Computed values

formula  symmetry  system  functional  remark  result
Rh  Fm-3m, #225  step edge parallel to [010] between (100) terraces, unreconstructed, monatomic step, from vicinal (301), terrace width 5.7 Å  DFT (PBEsol)  the same calculation in r2SCAN+rVV10 missed its lab check  ledge formation energy per edge repeat unit 482 meV; E_step per unit length 127.8 meV/Å
N_O defect in a-In-Ga-Zn-O with a cation ratio of In:Ga:Zn = 3:1:2  -  where the removed O had bonds to Ga (1.88 Å), Zn (1.98 Å) and In (2.11 and 2.27 Å)  HSE06 (relaxed in HSE06)  a learned potential made the glass; not checked against measurements, and a related check on crystals missed; the RPA puts such levels lower in energy; one site in one model; may include the glass's own relaxation  (+1/-1) transition level below the conduction band 0.95 eV
amorphous Ga-Zn oxide (Ga:Zn = 1:1)  -  Ga atom (bonded to 5 O; 2.99 Å from the defect) at interstitial H (charge -1; as H on metal; nearest metals Zn at 1.6 Å, Ga at 2.2 Å, Ga at 2.4 Å, Ga at 2.9 Å and Ga at 3.0 Å)  HSE06 on r²SCAN geometries  such values missed their lab check; a learned potential made the glass; usually not the lowest form at this charge; the sign means little, as η is near 1  ⁷¹Ga QCC (C_Q) -18.7 MHz
InGaZnO4 in the amorphous state  -  Zn atom (bonded to 5 O; 2.44 Å from the defect) at interstitial H (charge +1; as a hydroxyl; nearest metals Zn at 2.4 Å, Zn at 2.5 Å, Zn at 2.5 Å, In at 2.7 Å and Ga at 2.9 Å)  DFT (r2SCAN)  such values missed their lab check; a learned potential made the glass  ⁶⁷Zn NQCC (C_Q) 23.8 MHz; quadrupolar asymmetry parameter η_Q 0.27
gas-phase dissociative ionization e⁻ + GaH(NEtMe) → Ga(NEtMe)⁺ + H + 2 e⁻  -  -  B2GP-PLYP-D3(BJ)//ωB97X-D3(BJ)  not checked against measurements  thermodynamic energy threshold E_thr at 0 K 8.59 eV
Ta  Im-3m, #229  uniaxial deformation normal to the (100) planes, Poisson effect suppressed  DFT (r2SCAN)  past the first instability in r2SCAN  smallest Christoffel matrix eigenvalue ρv² over all directions at 21% tensile strain -6.0 GPa; smallest Christoffel matrix eigenvalue ρv² over all directions at 24% tensile strain -14.4 GPa; smallest Christoffel matrix eigenvalue ρv² over all directions at 27% tensile strain -20.2 GPa; smallest Christoffel matrix eigenvalue ρv² over all directions at 42% tensile strain -11.4 GPa
SnS-type SnSe monolayer  -  with -2% strain applied along armchair at constant zigzag lattice parameter, initialized polar and then relaxed  DFT (r2SCAN)  not checked against measurements  normal component of the 2D stress tensor along armchair (tension-positive convention) -0.33 N/m; zigzag-direction 2D stress (positive in tension) -0.39 N/m
biaxially strained H-covered Si(001)-(2×1), ε = −1.5%  -  reaction H* + H* → H2(g) (recombinative desorption; both atoms leave one Si atom) with both atoms from the first of two neighbouring top atoms that aren't dimerised (SiH-H and SiH-H), 2.29 nm² simulation cell  ωB97M-V//r²SCAN+rVV10 with a CCSD(T) cluster correction  not checked against measurements  reaction energy to the separated products 1.86 eV; reaction energy ΔE before by-product desorption, products adsorbed 1.80 eV; desorption energy of the gaseous product 0.06 eV